{"compound": "(110)-oriented tetragonal ZrMoO₄ surface", "space_group": "I4₁/amd", "system": "8.8 Å thick film", "method": "HISS", "ionization potential [eV]": 5.7}
{"compound": "rhombohedral LaHCl₂", "space_group": "R3m", "system": "2D slab, 2L", "method": "optB88-vdW", "ionization potential [eV]": 7.8}
{"compound": "(112̄0)-oriented rhombohedral KLuO₂ surface", "space_group": "R3̄m", "system": "10.1 Å thick film", "method": "GAM", "ionization potential [eV]": 3.6}
{"compound": "(110)-oriented orthorhombic NaBi₃O₄Br₂ surface", "space_group": "Amm2", "system": "5.9 Å thick film", "method": "r2SCAN", "ionization potential [eV]": 5.1}
{"compound": "PdSnSe4", "system": "sheet", "method": "r2SCAN", "ionization potential [eV]": 5.9}
{"compound": "(112̄0)-oriented trigonal GaAl₃P₃As surface", "space_group": "P3m1", "system": "9.7 Å thick film", "method": "PBEsol", "ionization potential [eV]": 5.6}
{"compound": "(010)-oriented monoclinic Cd₃Zn₂S₃Te₂ surface", "space_group": "Cm", "system": "4.2 Å thick film", "method": "vdW-DF2", "ionization potential [eV]": 6.0}
{"compound": "BaCuSF (barium copper sulfur fluoride)", "system": "(100) surface slab, thickness ~8 Å, Cl replacing the outermost F atoms", "method": "HSE06", "ionization potential [eV]": 5.3}
{"compound": "monoclinic Hf₂TiSnS₈", "space_group": "C2/m", "system": "2D slab, 2L", "method": "r2SCAN", "ionization potential [eV]": 6.7}
{"compound": "hexagonal Li₃As (lithium arsenide)", "space_group": "P6₃/mmc", "system": "(0001) surface, 11.7 Å thick film", "method": "rev-vdW-DF2", "ionization potential [eV]": 3.1}
{"compound": "Al5P2Sb3", "space_group": "R3m", "system": "(11-20) surface, 8.3 Å film", "method": "HSE03", "ionization potential [eV]": 5.4}
{"compound": "trigonal LaPtI", "space_group": "P3̄m1", "system": "2D slab, 2L", "method": "HISS", "ionization potential [eV]": 5.4}
{"compound": "PbSnSSe", "space_group": "R3m", "system": "(11-20) surface, 6.3 Å film", "method": "HSE06", "remark": "doubtful: the cells may differ in a second way, such as a distortion that only some of them made, so their differences needn't come from the stated change", "ionization potential [eV]": 4.6}
{"compound": "(010)-oriented monoclinic Be₂HgZnS₄ surface", "space_group": "Cm", "system": "5.5 Å thick film", "method": "r2SCAN", "ionization potential [eV]": 6.2}
{"compound": "NiBi2F8", "system": "Hf substituting for Bi in a sheet, 1 in 6", "method": "r2SCAN+rVV10", "remark": "not the ground state", "ionization potential [eV]": 4.2}
{"compound": "(112̄0)-oriented hexagonal KBaSb surface", "space_group": "P6₃/mmc", "system": "6.0 Å thick film", "method": "HSE06", "ionization potential [eV]": 2.7}
{"compound": "(100)-oriented orthorhombic LiCaBi surface", "space_group": "Pnma", "system": "15.4 Å thick film", "method": "rMS-RPBEl", "ionization potential [eV]": 3.2}
{"compound": "Al5P3As2", "space_group": "C2", "system": "(100) surface, 8.8 Å film", "method": "LDA", "ionization potential [eV]": 5.4}
{"compound": "(112̄0)-oriented rhombohedral Ga₄BP₅ surface", "space_group": "R3m", "system": "5.6 Å thick film", "method": "rMS-RPBEl", "ionization potential [eV]": 5.0}
{"compound": "CaBi₂F₈", "system": "(100) surface slab, thickness t ≈ 8 Å (ordered-cell indices)", "method": "PBEsol", "ionization potential [eV]": 8.2}
{"compound": "trigonal Pt₂PdSe₆", "space_group": "P3̄1m", "system": "2D slab, 1L", "method": "MS0", "ionization potential [eV]": 5.7}
{"compound": "Mn₂GeI₆", "system": "neutral manganese-on-germanium antisite in a sheet, supercell size: 36 atoms", "method": "r2SCAN", "remark": "not the ground state", "ionization potential [eV]": 6.1}
{"compound": "(010)-oriented orthorhombic Sc₃InGaN₅ surface", "space_group": "Imm2", "system": "9.0 Å thick film", "method": "HSE06", "ionization potential [eV]": 4.5}
{"compound": "TlCuS", "space_group": "P4/nmm", "system": "sheet, 2 layers", "method": "HSEsol", "ionization potential [eV]": 3.5}
{"compound": "monoclinic ordered In₂S₁.₅Se₁.₅", "space_group": "Pm", "system": "2D slab, 1L", "method": "r2SCAN+D3(BJ)", "remark": "doubtful", "ionization potential [eV]": 5.2}
{"compound": "MgHN", "space_group": "Ama2", "system": "(110) surface, 3.5 Å film", "method": "HISS", "ionization potential [eV]": 5.6}
{"compound": "(100)-oriented tetragonal La₂NBi surface", "space_group": "P4/nmm", "system": "4.8 Å thick film", "method": "r2SCAN+SOC", "ionization potential [eV]": 3.0}
{"compound": "(100)-oriented monoclinic K₂CaBr₄ surface", "space_group": "C2/m", "system": "6.1 Å thick film", "method": "LDA", "ionization potential [eV]": 6.2}
{"compound": "(112̄0)-oriented rhombohedral CaTiSb₂ surface", "space_group": "R3m", "system": "6.0 Å thick film", "method": "HSE06", "remark": "doubtful: this k-mesh is coarse for a metal", "ionization potential [eV]": 3.6}
{"compound": "paratellurite (tellurium dioxide)", "system": "(101) surface, 4.1 Å thick film", "method": "HSE06", "ionization potential [eV]": 6.5}
{"compound": "(100)-oriented orthorhombic ordered Mg₀.₄Cd₀.₆Te surface", "space_group": "Imm2", "system": "6.9 Å thick film", "method": "WC", "ionization potential [eV]": 5.4}
{"compound": "HgTlCl", "system": "(100) surface slab, thickness ≈ 9 Å, indices referred to the ordered cell, I substituted for the outermost Cl", "method": "SCAN+rVV10", "ionization potential [eV]": 5.4}